* rhombohedral MgB₂GeO₆ (No. 148), ε_biax = +3% in the (11-20) plane: r²SCAN+rVV10 energy relative to the unstrained cell 16.29 meV/atom, mean in-plane stress, positive in tension 9.469 GPa
* tetragonal HfO₂ (No. 137), +1.8% shear deformation between [001] and [110]: MS-B86bl energy relative to the unstrained cell -0.077 meV/atom, shear stress -0.105 GPa
* tetragonal Cu₂SrBaS₂F₂ (No. 99), +3.6% shear deformation between [110] and [001]: PBEsol+U energy relative to the unstrained cell 3.157 meV/atom, shear stress 1.595 GPa
* cubic double perovskite NbAlSr₂O₆, ε_biax = +3% in the (111) plane: r²SCAN energy relative to the unstrained cell 24.56 meV/atom, mean in-plane stress, positive in tension 10.92 GPa
* tetragonal AlScCu₂Se₄ (No. 121), ε_biax = +1% in the (001) plane: r²SCAN energy relative to the unstrained cell 1.019 meV/atom, mean in-plane stress, positive in tension 0.713 GPa
* tetragonal Nb₃Te₂ (No. 139), ε_biax = +2% in the (001) plane: rev-vdW-DF2 (remark: doubtful) energy relative to the unstrained cell 14.04 meV/atom
* monoclinic CdPb₃Se₄ (No. 12), -2.25% biaxial (010) strain at constant perpendicular cell length: GFN1-xTB (tight binding) energy relative to the unstrained cell 14.00 meV/atom, mean in-plane stress, positive in tension -4.133 GPa
* zinc-blende ZnO, +4.5% strain applied along the [001] axis: Tersoff (force field) energy relative to the unstrained cell 9.659 meV/atom, uniaxial stress, positive in tension 5.795 GPa
* trigonal SnInSb (No. 156), +1.5% strain applied along the [0001] axis: HSEsol+SOC (remark: doubtful) energy relative to the unstrained cell 0.679 meV/atom
* orthorhombic ZnCa₃O₄ (No. 65), -1.6% strain applied along the [001] axis: optB88-vdW energy relative to the unstrained cell 1.790 meV/atom, uniaxial stress, positive in tension -2.801 GPa
* Mg2HgZnTe4 (Pmm2), +1.6% biaxial strain in the (100) plane: MACE-MPA-0 (machine-learned potential) energy relative to the unstrained cell 3.601 meV/atom, mean in-plane stress, positive in tension 1.055 GPa
* metacinnabar (HgS), ε_biax = +1% in the (001) plane: LDA+SOC energy relative to the unstrained cell 0.641 meV/atom, mean in-plane stress, positive in tension 0.430 GPa
* trigonal AlIn₃As₂Sb₂ (No. 156), +1% strain applied along the [0001] axis: PET-OMAD-S (machine-learned potential) energy relative to the unstrained cell 0.711 meV/atom, uniaxial stress, positive in tension 0.783 GPa
* rhombohedral TeSeO₆ (No. 148), +2.4% strain applied along the [0001] axis: rev-vdW-DF2 energy relative to the unstrained cell 3.547 meV/atom, uniaxial stress, positive in tension 4.496 GPa
* cubic ZrAg₃NaSe₄ (No. 215), ε_biax = -1% in the (111) plane: LDA energy relative to the unstrained cell 0.521 meV/atom, mean in-plane stress, positive in tension -0.320 GPa
* monoclinic LaBrClI (No. 6), +3.38% shear deformation between [100] and [010]: GGA-PBEsol energy relative to the unstrained cell 2.406 meV/atom, shear stress 0.742 GPa